Computed values

Task: estimate the HISS result for RbCdIrBr4Cl2 (C2).
Answer: volume per atom 32.9 Å³ per atom

Task: estimate the r²SCAN+D3(BJ)-ATM+SOC result for Sc6Bi3TeSe2 (C2/m).
Answer: volume per atom 24.0 Å³ per atom

Task: estimate the PBEsol result for Sr5MgSeS5 (Cm).
Answer: volume per atom 25.6 Å³ per atom

Task: estimate the vdW-DF2 result for CuZr2N (R3m).
Answer: volume per atom 16.6 Å³ per atom